Relaxed structures from a DFT study of Si on N's site in ScAl7N8 (Cm)

They can include metastable forms and reference structures, such as a clean host or a free molecule. Learned potentials proposed many of the starting structures, and made any amorphous part.

A periodic cell (Al28N31Sc4Si, charge +6, atomic moments summing to 0.4 μB), relaxed in r2SCAN with forces of up to 0.21 eV/Å left:
64
Lattice="-5.0116 6.3218 5.4805 5.0116 6.3218 -5.4805 -5.0257 6.3218 -5.484" pbc="T T T"
Al 0.047 11.049 -8.133
N -0.677 9.553 -7.309
Al -2.424 12.643 -7.276
N -0.524 12.643 -7.259
Al -2.536 9.607 -7.191
Al -2.536 15.679 -7.191
N 2.04 9.468 -5.466
Sc -5.012 12.643 -5.483
Sc -4.983 6.321 -5.359
N -2.794 6.321 -5.431
Al -0.766 6.321 -5.392
Al -5.012 9.49 -5.422
N -3.093 9.478 -5.403
Sc -0.031 9.519 -5.408
N -2.927 12.643 -5.427
Al -5.012 15.796 -5.422
N -3.093 15.808 -5.403
N -5.621 10.977 -4.503
Al -2.596 11.028 -4.55
N -5.621 14.309 -4.503
Al -2.596 14.258 -4.55
N -0.633 7.862 -4.449
N -5.607 7.992 -4.44
Al -2.513 7.98 -4.423
N -5.607 17.294 -4.44
Al 2.621 8.165 -4.334
N -0.648 11.238 -4.305
Al -1.397 12.643 -3.089
N -3.083 4.665 -2.654
Al 0 4.799 -2.698
N 1.906 4.783 -2.673
Al 0 7.843 -2.698
Al -4.965 7.915 -2.653
N 1.907 7.859 -2.672
N -3.083 7.978 -2.653
Al 0.279 10.871 -2.686
Al -5.72 10.987 -2.704
Al -5.719 14.298 -2.704
N -2.831 11.281 -2.621
N -2.831 14.005 -2.621
N -0.663 6.321 -1.905
Si -3.574 12.643 -1.864
Al -2.396 3.091 -1.78
N -0.473 3.181 -1.776
Al -2.527 6.321 -1.83
N -5.688 9.411 -1.829
N -0.472 9.461 -1.775
Al -2.396 9.552 -1.78
Al -8.033 12.643 -1.825
N -5.325 12.643 -1.78
Al -4.991 6.321 0.028
N -3.085 6.321 0.021
N -2.971 9.496 0.014
Sc -5.043 9.445 0.073
Al -2.458 4.752 0.822
Al -2.458 7.889 0.822
N -5.645 11.103 1.031
Al -2.391 10.799 1.146
Al -7.525 10.984 1.057
N -5.66 7.726 1.175
N -2.811 4.677 2.756
N -2.811 7.964 2.757
Al -4.732 8.093 2.794
N -4.957 6.321 3.538

A periodic cell (Al56N63Sc8Si, charge +4, atomic moments summing to 0.5 μB), relaxed in r2SCAN with forces of up to 0.10 eV/Å left:
128
Lattice="-10.0372 -6.3218 -0.0035 10.0372 -6.3218 0.0035 0.0141 -6.3218 10.9645" pbc="T T T"
Sc -4.949 -9.483 -0.001
N -2.84 -9.465 0.042
N 2.039 -9.455 0.008
Sc 4.893 -9.512 0.011
N -7.823 -6.327 0.013
Sc 0.027 -6.308 0.003
N 2.102 -6.326 0.003
Al 5.052 -6.296 0.02
N 7.047 -6.294 0.019
N -2.93 -3.383 0.105
Si -3.326 -5.249 0.305
N -0.33 -11.033 0.95
N -4.99 -5.049 0.896
Al -2.371 -11.054 0.953
Al 1.94 -11.032 0.965
Al -7.506 -8.025 1.026
N -0.513 -7.99 1.013
N -5.653 -7.88 1.011
Al 2.593 -7.856 0.964
N 4.503 -7.807 0.991
Al 7.456 -7.831 0.955
Al 2.595 -4.768 0.955
N 4.477 -4.817 0.987
N -0.707 -1.84 1.002
Al -2.341 -8.026 1.104
N -0.322 -4.638 1.058
Al -1.777 -3.794 1.696
Al -4.946 -11.076 2.747
N -3.009 -11.075 2.739
Al 0.017 -11.071 2.833
N 1.938 -11.059 2.797
N -8.133 -7.946 2.778
Al -4.963 -7.877 2.75
N -3.054 -7.853 2.793
Al 0.112 -7.935 2.786
N 2.01 -7.928 2.768
Al 5.056 -7.892 2.771
N 6.973 -7.918 2.779
Al -4.872 -4.792 2.786
Al 0.232 -4.824 2.835
N 2.07 -4.739 2.799
Al 0.01 -1.623 2.768
N -2.986 -4.671 2.9
N -0.725 -3.239 3.442
N -0.614 -9.488 3.54
N -5.631 -6.315 3.516
N 4.545 -9.515 3.647
N 4.464 -6.325 3.559
N -0.524 -12.682 3.666
Al 2.53 -12.659 3.652
Al -2.434 -12.639 3.682
Al -7.39 -9.487 3.692
N -5.486 -9.471 3.667
Al -2.495 -9.478 3.674
Al 2.628 -9.499 3.672
N -0.45 -6.352 3.694
Al -2.362 -6.294 3.708
Al 2.592 -6.344 3.679
Al 7.423 -9.419 3.879
Sc -0.01 -3.162 5.443
Al 0.062 -12.656 5.523
N 2.007 -12.653 5.492
Sc -5.01 -12.639 5.508
N -2.936 -12.643 5.491
N -7.981 -9.474 5.474
Al -4.955 -9.475 5.521
N -3.009 -9.469 5.499
Sc 0.026 -9.479 5.487
N 2.1 -9.498 5.478
Sc -5.006 -6.332 5.478
N -2.931 -6.315 5.511
Al 0.073 -6.33 5.545
N 2.02 -6.328 5.513
Al 5.025 -9.495 5.558
N 6.98 -9.455 5.642
Al 2.574 -14.236 6.429
Al -2.439 -11.057 6.386
Al 2.573 -11.067 6.434
Al -7.476 -11.035 6.406
Al -2.452 -7.889 6.443
Al 2.567 -7.931 6.42
Al -2.454 -14.18 6.478
N -0.571 -14.147 6.469
N -0.557 -11.161 6.462
Al 7.585 -11.083 6.474
N -5.601 -10.953 6.466
N 4.454 -10.994 6.491
N -5.577 -7.995 6.482
N 4.439 -7.999 6.484
N -0.573 -7.813 6.478
N -0.565 -4.817 6.464
Al 0.062 -14.194 8.22
N 1.961 -14.197 8.24
Al -10.005 -11.059 8.219
Al 0.069 -11.089 8.213
N 1.965 -11.085 8.246
N -8.112 -11.048 8.217
Al -4.996 -11.041 8.213
N -3.084 -11.006 8.176
Al 5.08 -11.05 8.242
Al -4.96 -7.916 8.236
Al 0.032 -7.911 8.212
N 1.924 -7.921 8.228
Al 5.044 -7.922 8.237
N -3.084 -14.205 8.289
N 6.995 -11.037 8.283
N -3.046 -7.929 8.287
Al -7.53 -12.641 8.987
Al -2.486 -12.578 8.984
N -0.628 -12.633 9.04
N -5.623 -9.484 9.041
N -0.58 -6.326 9.049
Al -2.402 -15.779 9.145
N -0.497 -15.782 9.133
Al 2.525 -15.789 9.086
N -5.63 -12.648 9.083
Al 2.622 -12.642 9.138
Al 7.556 -12.637 9.12
Al -2.403 -9.51 9.127
Al 2.559 -9.496 9.106
N 4.434 -9.485 9.052
N 4.537 -12.646 9.155
N -0.505 -9.502 9.15
Al 0.044 -15.752 10.931
Al -5.797 -12.711 10.937
Al 0.158 -9.539 10.92
Sc 0.008 -6.497 10.94
N 2.033 -9.493 10.959

A periodic cell (Al28N31Sc4Si, charge +5), relaxed in HSE06:
64
Lattice="-5.0116 6.3218 5.4805 5.0116 6.3218 -5.4805 -5.0257 6.3218 -5.484" pbc="T T T"
Al 0.036 10.998 -8.2
N -0.617 9.432 -7.45
Al -2.482 9.453 -7.41
Al -2.425 12.6 -7.335
N -0.524 12.58 -7.3
Al -2.684 15.822 -7.218
Al -4.791 9.542 -5.656
N -2.804 6.319 -5.476
N -2.885 9.52 -5.528
Sc -0.159 9.462 -5.513
N -2.997 12.631 -5.522
Al -5.04 15.744 -5.441
N -3.113 15.762 -5.436
N 2.104 9.234 -5.333
Si 1.663 7.552 -4.687
N -0.093 7.642 -4.559
Al -2.425 11.113 -4.573
Al -2.495 14.178 -4.56
N -5.063 8.039 -4.479
Al -3.019 7.95 -4.512
N -5.747 10.766 -4.51
N -0.55 11.145 -4.505
N -5.637 14.247 -4.522
N -5.583 17.288 -4.508
N 2.051 7.884 -2.913
Al 0.027 4.732 -2.788
N 1.934 4.742 -2.756
N -3.098 11.021 -2.758
Al -5.007 14.196 -2.761
Al -0.017 7.841 -2.684
N -2.955 7.884 -2.657
Al -5 11.028 -2.744
Al 0.004 11.052 -2.747
N -3.097 14.202 -2.725
N -3.083 4.658 -2.64
Al -4.816 7.773 -2.582
N -5.772 9.378 -2.095
Al -7.531 12.641 -1.961
Al -2.47 12.624 -2.023
N -0.511 3.137 -1.859
N -0.573 6.274 -1.919
N -5.617 12.583 -1.885
N -0.631 12.624 -1.937
Al -2.413 3.074 -1.794
Al -2.448 6.256 -1.832
Al -2.388 9.485 -1.822
N -0.479 9.452 -1.839
Sc -5.062 9.475 -0.079
Sc -0.044 6.236 0.031
Al -5.01 6.323 0.018
N -3.061 6.328 -0.023
N -2.977 9.508 -0.035
Al -5.804 12.564 -0.019
Sc 0.009 12.595 -0.036
Al -2.645 4.804 0.902
N -5.622 7.827 0.934
Al -2.489 7.912 0.905
Al -7.566 10.944 1.041
Al -2.407 10.927 1.009
N -5.696 11.05 0.977
Al -1.486 2.724 1.587
N -3.108 4.71 2.73
Al -5.002 7.879 2.687
N -3.108 7.883 2.707

A periodic cell (Al28N31Sc4Si, charge +4, net moment 1 μB), relaxed in HSE06 with forces of up to 0.10 eV/Å left:
64
Lattice="-5.0116 6.3218 5.4805 5.0116 6.3218 -5.4805 -5.0257 6.3218 -5.484" pbc="T T T"
Al 0.022 10.997 -8.208
N -0.607 9.427 -7.446
Al -2.473 9.471 -7.445
Al -2.431 12.618 -7.344
N -0.525 12.589 -7.31
Al -2.683 15.832 -7.19
Al -4.788 9.559 -5.662
N -2.887 9.518 -5.566
N -2.818 6.323 -5.476
Sc -0.102 9.428 -5.511
N -2.99 12.622 -5.525
Al -5.051 15.754 -5.439
N -3.119 15.762 -5.408
N 2.114 9.256 -5.319
Si 1.75 7.522 -4.61
Al -2.412 11.095 -4.595
N -0.02 7.603 -4.55
Al -3.037 7.956 -4.529
N -5.036 8.078 -4.468
N -5.748 10.78 -4.513
N -0.534 11.121 -4.522
N -5.631 14.246 -4.52
Al -2.498 14.163 -4.537
N -5.596 17.29 -4.509
Al 0.032 4.738 -2.796
N 1.938 4.763 -2.805
N 2.008 7.941 -2.793
Al -4.991 11.029 -2.752
N -3.103 10.98 -2.825
Al -4.997 14.187 -2.758
N -2.945 7.872 -2.668
Al 0.001 7.85 -2.667
Al -0.001 11.054 -2.749
N -3.089 14.166 -2.701
N -3.09 4.654 -2.635
Al -4.805 7.784 -2.578
N -5.764 9.387 -2.089
Al -7.55 12.647 -1.951
N -0.626 12.627 -1.958
N -0.512 3.139 -1.864
N -0.573 6.273 -1.914
Al -2.512 12.544 -1.923
N -5.638 12.581 -1.9
Al -2.416 3.059 -1.792
Al -2.447 6.251 -1.831
Al -2.402 9.485 -1.83
N -0.499 9.462 -1.837
Sc -5.06 9.473 -0.074
Sc -0.035 6.239 0.033
Al -5.011 6.314 0.012
N -3.062 6.326 -0.023
N -2.985 9.472 -0.041
Al -5.772 12.558 -0.028
Sc -0.077 12.623 -0.028
Al -2.647 4.805 0.906
N -5.625 7.819 0.926
Al -2.487 7.912 0.904
Al -2.451 11.017 0.89
Al -7.581 10.958 1.043
N -5.711 11.046 0.978
Al -1.482 2.731 1.591
N -3.11 4.713 2.737
Al -5.008 7.873 2.681
N -3.111 7.889 2.7

A periodic cell (Al28N31Sc4Si, charge +3, net moment 2 μB), relaxed in HSE06:
64
Lattice="-5.0116 6.3218 5.4805 5.0116 6.3218 -5.4805 -5.0257 6.3218 -5.484" pbc="T T T"
Al 0.031 11.028 -8.155
N -0.614 9.456 -7.37
Al -2.495 9.454 -7.302
Al -2.402 12.631 -7.281
N -0.512 12.619 -7.284
N -2.875 6.356 -5.466
Sc 0.074 9.409 -5.471
N -3.017 9.511 -5.487
Al -4.949 9.613 -5.549
N -2.946 12.636 -5.481
Sc -5.008 12.657 -5.487
Al -5.019 15.754 -5.486
N -3.107 15.796 -5.457
N 2.161 9.533 -5.449
Si 1.568 6.639 -5.223
N 0.119 7.481 -4.647
Al -2.43 11.074 -4.576
Al -2.465 14.22 -4.588
N -5.235 8.04 -4.464
Al -3.153 7.976 -4.49
N -5.606 10.988 -4.5
N -0.554 11.092 -4.529
N -5.618 14.301 -4.494
N -5.557 17.279 -4.484
Al 2.961 8.366 -4.253
Al 0.016 4.762 -2.757
N -3.073 11.031 -2.768
Al 0.03 11.037 -2.774
N -3.088 14.268 -2.773
N 1.941 4.729 -2.676
Al 0.182 7.828 -2.738
N -3.05 7.915 -2.662
Al -4.992 11.047 -2.74
Al -5.007 14.232 -2.74
N -3.101 4.718 -2.648
Al -4.941 7.906 -2.556
N 2.088 7.938 -2.648
Al -2.469 12.655 -2.104
N -0.581 6.332 -1.957
N -0.618 12.626 -1.959
Al -7.562 12.664 -1.984
N -0.486 9.43 -1.893
N -5.644 9.5 -1.912
N -5.657 12.625 -1.873
Al -2.414 3.151 -1.813
N -0.516 3.163 -1.844
Al -2.466 6.317 -1.829
Al -7.523 9.548 -1.754
Al -2.391 9.488 -1.839
Al -4.976 6.304 0.038
N -3.03 6.343 0.004
Sc -4.986 9.516 0.014
N -2.909 9.472 -0.017
Al -5.942 12.566 -0.018
Sc -0.043 12.589 -0.041
Al -2.456 4.815 0.931
Al -2.461 7.899 0.919
N -5.597 7.821 0.952
N -5.762 11.074 1.017
Al -2.372 10.83 1.1
Al -7.621 10.946 1.053
N -3.092 4.745 2.736
Al -4.999 7.909 2.709
N -3.105 7.923 2.721

A periodic cell (Al28N31Sc4Si, charge +2, net moment 1 μB), relaxed in HSE06:
64
Lattice="-5.0116 6.3218 5.4805 5.0116 6.3218 -5.4805 -5.0257 6.3218 -5.484" pbc="T T T"
Al 0.032 11.028 -8.151
N -0.616 9.455 -7.367
Al -2.5 9.453 -7.303
Al -2.401 12.643 -7.287
N -0.509 12.626 -7.287
N -2.888 6.362 -5.464
Sc 0.097 9.39 -5.467
N -3.028 9.51 -5.498
Al -4.971 9.62 -5.531
N -2.935 12.635 -5.483
Sc -4.996 12.666 -5.492
Al -5.012 15.756 -5.493
N 2.173 9.54 -5.443
N -3.106 15.805 -5.45
Si 1.651 6.581 -5.302
N 0.189 7.468 -4.651
Al -2.426 11.063 -4.589
Al -2.462 14.227 -4.589
Al -3.177 7.974 -4.494
N -5.601 11.015 -4.5
N -0.548 11.084 -4.536
N -5.614 14.303 -4.499
N -5.542 17.268 -4.48
N -5.221 8.081 -4.434
Al 2.904 8.246 -4.281
Al 0.012 4.766 -2.758
N -3.074 11.004 -2.806
Al 0.026 11.039 -2.772
N -3.091 14.265 -2.784
N 1.939 4.729 -2.68
Al 0.211 7.827 -2.748
N -3.052 7.91 -2.659
Al -4.991 11.059 -2.739
Al -5.011 14.229 -2.742
N -3.103 4.721 -2.643
N 2.099 7.966 -2.592
Al -4.948 7.931 -2.548
Al -2.516 12.626 -2.085
N -0.579 6.338 -1.959
N -0.635 12.622 -1.965
Al -7.586 12.669 -1.963
N -0.488 9.428 -1.898
N -5.626 9.527 -1.881
N -5.697 12.635 -1.902
Al -2.42 3.146 -1.809
N -0.521 3.164 -1.84
Al -2.466 6.319 -1.826
Al -2.392 9.482 -1.845
Al -7.51 9.563 -1.746
Al -4.974 6.302 0.037
N -3.029 6.336 0.009
Sc -4.965 9.537 0.032
N -2.889 9.454 -0.014
Al -5.883 12.568 -0.031
Sc -0.142 12.625 -0.014
Al -2.451 4.803 0.942
N -5.592 7.826 0.946
Al -2.458 7.889 0.923
Al -7.638 10.975 1.045
N -5.781 11.076 1.027
Al -2.364 10.833 1.091
N -3.099 4.75 2.742
Al -5.013 7.904 2.712
N -3.118 7.926 2.719

A periodic cell (Al28N31Sc4Si, charge +1, net moment 2 μB), relaxed in HSE06:
64
Lattice="-5.0116 6.3218 5.4805 5.0116 6.3218 -5.4805 -5.0257 6.3218 -5.484" pbc="T T T"
Al 0.066 11.032 -8.143
N -0.624 9.456 -7.391
Al -2.511 9.432 -7.28
Al -2.432 12.642 -7.315
N -0.524 12.642 -7.309
Si 1.807 6.32 -5.481
Sc 4.965 6.32 -5.479
Sc 0.037 9.42 -5.471
Al -4.971 9.517 -5.479
N -3.057 9.473 -5.481
N 2.111 9.494 -5.463
Sc -4.995 12.642 -5.484
N -2.932 12.642 -5.497
Al -4.972 15.767 -5.479
N -3.057 15.811 -5.481
Al -2.448 11.043 -4.621
Al -2.448 14.241 -4.621
N -0.702 7.843 -4.454
Al -2.58 7.949 -4.475
N -5.458 8.03 -4.454
N -5.609 10.982 -4.516
N -0.569 11.121 -4.539
N -5.609 14.302 -4.516
N -5.458 17.254 -4.454
Al 2.744 8.16 -4.321
N -3.079 11.007 -2.833
Al 0.029 11.047 -2.774
Al -5.004 11.054 -2.756
Al -5.004 14.23 -2.756
N -3.079 14.277 -2.833
N -3.07 4.72 -2.657
Al 0.028 4.759 -2.734
Al -4.946 7.93 -2.663
N -3.07 7.92 -2.658
Al 0.028 7.882 -2.734
N 1.951 4.701 -2.649
N 1.951 7.939 -2.648
Al -2.436 12.642 -2.208
N -0.579 12.642 -1.983
N -0.594 6.32 -1.925
N -5.635 9.506 -1.911
Al -7.572 12.642 -1.937
N -5.691 12.642 -1.928
Al -2.416 3.136 -1.821
N -0.518 3.152 -1.828
Al -2.479 6.32 -1.821
Al -7.522 9.53 -1.799
Al -2.416 9.505 -1.821
N -0.518 9.488 -1.829
Al -4.986 6.32 0.017
N -3.038 6.32 0.011
Sc -4.975 9.542 0.01
N -2.901 9.468 0.017
N -7.901 12.642 -0.014
Al -5.706 12.642 -0.026
Al -2.455 4.763 0.926
N -5.581 7.841 0.941
Al -2.455 7.877 0.926
Al -7.591 11.013 1.006
N -5.713 11.119 1.027
Al -2.267 10.802 1.159
N -3.097 4.731 2.72
Al -4.983 7.915 2.706
N -3.097 7.909 2.72

A periodic cell (Al28N31Sc4Si, charge -1), relaxed in HSE06:
64
Lattice="-5.0116 6.3218 5.4805 5.0116 6.3218 -5.4805 -5.0257 6.3218 -5.484" pbc="T T T"
Al 0.052 11.018 -8.149
N -0.611 9.44 -7.372
Al -2.44 12.642 -7.356
Al -2.501 9.431 -7.28
N -0.533 12.642 -7.322
N -3.076 6.32 -5.483
Sc 0.061 9.375 -5.46
Al -4.977 9.524 -5.469
N -3.068 9.473 -5.489
N 2.122 9.582 -5.466
Sc -4.959 12.642 -5.493
N -2.901 12.642 -5.515
Al -4.977 15.76 -5.469
N -3.068 15.811 -5.489
Al -0.393 6.32 -5.436
Al -2.434 11.031 -4.625
N -0.553 11.1 -4.565
Al -2.434 14.253 -4.625
Al -2.634 7.897 -4.504
N -5.587 11.013 -4.503
N -5.587 14.271 -4.503
N -0.778 7.849 -4.432
N -5.475 8.08 -4.432
Al 2.692 8.155 -4.388
N -5.475 17.204 -4.432
N -3.065 11.01 -2.85
N -3.065 14.274 -2.85
Al 0.06 11.046 -2.794
N -3.087 4.725 -2.656
Al 0.012 4.754 -2.744
Al -4.96 7.944 -2.668
N -3.087 7.916 -2.656
Al 0.012 7.886 -2.744
Al -4.987 11.076 -2.735
Al -4.987 14.208 -2.735
N 1.94 4.679 -2.649
N 1.94 7.961 -2.649
Al -2.382 12.642 -2.154
N -0.507 12.642 -2.075
N -0.6 6.32 -1.92
N -5.622 9.522 -1.891
N -5.69 12.642 -1.873
Al -2.424 3.137 -1.821
N -0.52 3.146 -1.829
Al -2.493 6.32 -1.822
Al -7.513 9.531 -1.8
Al -2.424 9.503 -1.821
N -0.52 9.495 -1.829
Al -7.586 12.642 -1.84
Al -4.987 6.32 0.007
N -3.042 6.32 0.014
N -2.89 9.38 0.014
Sc -4.951 9.587 0.021
Si -3.076 12.642 -0.003
Sc -0.29 12.642 -0.008
Al -2.438 4.789 0.937
N -5.565 7.861 0.915
Al -2.438 7.851 0.937
Al -7.646 11.065 0.976
N -5.789 11.113 1.048
Al -2.319 10.807 1.092
N -3.068 4.737 2.729
Al -4.951 7.916 2.687
N -3.068 7.903 2.729

A periodic cell (Al28N31Sc4Si, charge -2, net moment 1 μB), relaxed in HSE06:
64
Lattice="-5.0116 6.3218 5.4805 5.0116 6.3218 -5.4805 -5.0257 6.3218 -5.484" pbc="T T T"
Al 0.055 11.012 -8.13
N -0.617 9.435 -7.361
Al -2.437 12.642 -7.362
Al -2.502 9.435 -7.288
N -0.533 12.642 -7.313
Sc 0.081 9.313 -5.457
Al -4.98 9.521 -5.458
N -3.074 9.476 -5.498
N 2.146 9.582 -5.466
Sc -4.942 12.642 -5.477
N -2.884 12.642 -5.516
Al -4.98 15.763 -5.458
N -3.074 15.808 -5.498
Al -0.411 6.32 -5.432
Al -2.416 11.02 -4.637
N -0.537 11.081 -4.584
Al -2.416 14.264 -4.637
Al -2.675 7.887 -4.503
N -5.578 11.02 -4.492
N -5.578 14.264 -4.493
N -0.823 7.84 -4.404
N -5.453 8.096 -4.399
Al 2.716 8.139 -4.415
N -5.453 17.188 -4.399
N -3.058 11.008 -2.867
N -3.058 14.276 -2.867
Al 0.064 11.038 -2.81
N 1.938 4.688 -2.665
Al 0.005 4.758 -2.741
Al 0.005 7.882 -2.741
N 1.938 7.952 -2.665
Al -4.98 11.079 -2.714
Al -4.98 14.205 -2.715
N -3.087 4.723 -2.634
Al -4.956 7.95 -2.649
N -3.087 7.917 -2.634
Al -2.366 12.642 -2.173
N -0.501 12.642 -2.13
N -0.595 6.32 -1.9
N -5.629 9.527 -1.88
N -5.711 12.642 -1.88
Al -2.414 3.125 -1.814
N -0.512 3.146 -1.829
Al -2.489 6.32 -1.811
Al -7.514 9.527 -1.808
Al -2.414 9.515 -1.814
N -0.512 9.494 -1.829
Al -7.603 12.642 -1.834
Al -4.982 6.32 0.013
N -3.036 6.32 0.024
N -2.865 9.38 0.015
Sc -4.931 9.649 0.023
N -8.1 12.642 -0.01
Si -3.112 12.642 -0.04
Sc -0.405 12.642 -0.042
Al -2.429 4.785 0.94
N -5.549 7.881 0.896
Al -2.429 7.855 0.94
Al -7.686 11.075 0.977
Al -2.296 10.823 1.065
N -5.834 11.122 1.076
N -3.068 4.732 2.724
Al -4.947 7.924 2.671
N -3.068 7.908 2.724

A periodic cell (Al28N31Sc4Si, net moment 1 μB), relaxed in HSE06:
64
Lattice="-5.0116 6.3218 5.4805 5.0116 6.3218 -5.4805 -5.0257 6.3218 -5.484" pbc="T T T"
Al 0.059 11.027 -8.143
N -0.621 9.448 -7.386
Al -2.508 9.43 -7.276
Al -2.442 12.641 -7.323
N -0.535 12.641 -7.314
Al -0.471 6.32 -5.455
Sc 0.031 9.392 -5.466
Al -4.976 9.516 -5.475
N -3.068 9.472 -5.484
N 2.108 9.499 -5.462
Sc -4.983 12.641 -5.486
N -2.923 12.641 -5.5
Al -4.976 15.767 -5.475
N -3.068 15.811 -5.484
Al -2.446 11.035 -4.621
N -0.564 11.109 -4.56
Al -2.446 14.248 -4.621
Al -2.618 7.909 -4.496
N -5.603 10.992 -4.513
N -5.603 14.29 -4.513
N -0.76 7.852 -4.436
N -5.473 8.052 -4.441
N -5.473 17.231 -4.441
Al 2.724 8.149 -4.322
N -3.073 11.011 -2.842
Al 0.057 11.042 -2.795
N -3.073 14.271 -2.842
N -3.082 4.72 -2.652
Al 0.009 4.755 -2.738
Al -4.953 7.934 -2.663
N -3.083 7.918 -2.652
Al 0.009 7.884 -2.738
Al -4.999 11.069 -2.746
Al -4.999 14.214 -2.746
N 1.938 4.694 -2.64
N 1.938 7.945 -2.64
Al -2.371 12.641 -2.185
N -0.504 12.641 -2.064
N -0.601 6.319 -1.92
N -5.632 9.512 -1.906
Al -7.583 12.641 -1.874
N -5.695 12.641 -1.893
Al -2.422 3.129 -1.827
N -0.522 3.144 -1.829
Al -2.489 6.319 -1.822
Al -7.519 9.531 -1.796
Al -2.422 9.51 -1.827
N -0.522 9.495 -1.829
Al -4.99 6.319 0.011
N -3.041 6.319 0.014
N -2.904 9.461 0.018
Sc -4.98 9.569 0.015
N -8.036 12.641 -0.007
Si -3.126 12.641 -0.038
Sc -0.193 12.641 -0.023
Al -2.45 4.764 0.93
N -5.575 7.852 0.921
Al -2.45 7.875 0.93
Al -7.63 11.052 0.985
N -5.771 11.109 1.044
Al -2.287 10.812 1.158
N -3.075 4.726 2.72
Al -4.955 7.918 2.685
N -3.074 7.912 2.72

A periodic cell (Al28N31Sc4Si, charge +7), relaxed in HSE06:
64
Lattice="-5.0116 6.3218 5.4805 5.0116 6.3218 -5.4805 -5.0257 6.3218 -5.484" pbc="T T T"
Al 0.053 11.052 -8.125
N -0.698 9.567 -7.297
Al -2.421 12.643 -7.273
N -0.526 12.643 -7.258
Al -2.558 9.624 -7.152
Al -2.558 15.662 -7.153
N 2.04 9.463 -5.46
Sc -5.011 12.643 -5.484
N -2.786 6.321 -5.436
Al -0.787 6.321 -5.387
Al -5.013 9.495 -5.408
N -3.101 9.482 -5.381
Sc -0.024 9.509 -5.411
N -2.922 12.643 -5.409
Al -5.012 15.791 -5.408
N -3.1 15.805 -5.382
Sc -4.959 6.321 -5.343
Al -2.555 11.022 -4.566
Al -2.555 14.264 -4.567
N -0.631 7.863 -4.458
N -5.634 10.989 -4.497
N -5.634 14.297 -4.497
N -5.594 7.983 -4.438
Al -2.514 7.986 -4.41
N -5.594 17.303 -4.438
Al 2.672 8.267 -4.253
N -0.624 11.232 -4.305
Al -1.351 12.642 -3.094
Al -0.008 4.805 -2.702
N 1.898 4.783 -2.659
Al -0.009 7.836 -2.701
N 1.898 7.859 -2.658
Al 0.289 10.853 -2.681
Al -5.806 10.954 -2.705
Al -5.805 14.332 -2.705
N -3.081 4.661 -2.642
Al -4.959 7.912 -2.644
N -3.081 7.982 -2.643
N -2.805 11.285 -2.631
N -2.805 14.001 -2.631
Si -3.687 12.643 -2.239
N -0.662 6.321 -1.894
Al -2.386 3.104 -1.77
N -0.471 3.184 -1.767
Al -2.525 6.321 -1.84
N -5.71 9.397 -1.816
Al -2.386 9.538 -1.77
N -0.47 9.458 -1.767
Al -8.046 12.644 -1.826
N -5.313 12.643 -1.798
Al -4.986 6.321 0.019
N -3.092 6.321 0.003
N -2.971 9.501 0.02
Sc -5.035 9.454 0.071
Al -2.47 4.769 0.798
Al -2.47 7.873 0.798
N -5.643 11.101 1.023
Al -7.525 10.979 1.071
N -5.636 7.731 1.176
Al -2.34 10.697 1.226
N -2.806 4.669 2.761
N -2.806 7.973 2.76
Al -4.723 8.111 2.799
N -4.947 6.321 3.552

A periodic cell (Al28N31Sc4Si, charge +6, net moment 1 μB), relaxed in HSE06:
64
Lattice="-5.0116 6.3218 5.4805 5.0116 6.3218 -5.4805 -5.0257 6.3218 -5.484" pbc="T T T"
Al 0.043 11.01 -8.202
N -0.632 9.442 -7.479
Al -2.495 9.437 -7.415
Al -2.426 12.596 -7.334
N -0.528 12.583 -7.302
Al -2.67 15.84 -7.214
Al -4.776 9.54 -5.664
N -2.789 6.322 -5.478
N -2.86 9.511 -5.532
Sc -0.274 9.485 -5.535
N -3.002 12.636 -5.528
Al -5.03 15.744 -5.446
N -3.11 15.775 -5.44
N 2.09 9.257 -5.321
Si 1.579 7.758 -4.565
Al -2.439 11.116 -4.589
Al -2.498 14.194 -4.583
N -0.128 7.666 -4.536
Al -3.014 7.944 -4.506
N -5.052 8.031 -4.484
N -5.739 10.766 -4.511
N -0.566 11.158 -4.501
N -5.642 14.252 -4.529
N -5.582 17.298 -4.516
Al -6.457 9.075 -3.887
N 2.039 7.904 -2.883
Al 0.02 4.728 -2.787
N 1.928 4.738 -2.754
N -3.103 11.013 -2.778
Al 0.009 11.047 -2.75
Al -5.01 14.2 -2.771
N -2.939 7.88 -2.654
Al -4.997 11.04 -2.738
N -3.101 14.21 -2.74
N -3.084 4.653 -2.642
Al -4.803 7.768 -2.576
Al -0.105 7.838 -2.641
Al -2.432 12.62 -2.17
N -5.76 9.382 -2.096
Al -7.52 12.643 -1.965
N -0.513 3.134 -1.855
N -0.586 6.255 -1.905
N -5.608 12.595 -1.881
N -0.632 12.625 -1.934
Al -2.416 3.074 -1.802
Al -2.458 6.242 -1.825
Al -2.396 9.49 -1.821
N -0.492 9.466 -1.83
Sc -5.066 9.475 -0.074
Sc -9.986 12.588 -0.051
Sc -0.046 6.236 0.037
Al -5.017 6.328 0.018
N -3.073 6.317 -0.025
N -2.984 9.481 -0.038
Al -5.804 12.567 -0.019
Al -2.645 4.81 0.906
N -5.63 7.829 0.936
Al -2.494 7.882 0.895
Al -7.553 10.946 1.045
N -5.685 11.059 0.977
Al -2.363 10.781 1.073
N -3.105 4.714 2.729
Al -5.001 7.885 2.684
N -3.111 7.877 2.699
